Calculated properties

Compound; Space group; Case; Functional; Remark; Valence band maximum below the vacuum level [eV]
In4NP3; -; (11-20) thin film, about 10 Å thick, with Sb for the outermost P; DFT-r2SCAN; -; 5.0
HfSTe; P3m1; sheet, 2 layers; HSE12s; -; 5.0
MgZnSe2; #33; (010)-oriented surface, 8.2 Å film; DFT-PBEsol; -; 6.1
Cs2Rh2NiS4; Fmmm; (110) surface, 5.1 Å film; DFT-r2SCAN; doubtful; 3.1
MnTiF6; Fm-3m; (001) surface, 4.0 Å film; r2SCAN+rVV10; -; 7.0
Ca2PbSnO6; P21/c; (010) surface, 11.6 Å film; r2SCAN+rVV10; -; 6.5
TiGeO4; #119; (100)-oriented surface, 5.6 Å film; DFT-HSE06; -; 7.8
Pb3SnSe4; #139; (100)-oriented surface, 9.1 Å film; r2SCAN+rVV10; -; 4.2
Ga2AlN3; C2221; (110) surface, 12.7 Å film; DFT (LDA); -; 6.0
inverse trirutile Cr2WO6; -; (100)-oriented surface, 9.1 Å film; DFT-HSE06; not the ground state; 7.2
Zr2Se3Te; C2/m; sheet, 1 layer; DFT-r2SCAN; -; 5.3
KCd2F5; Immm; (100) surface, 3.5 Å film; r2SCAN+D3(BJ)-ATM; -; 7.2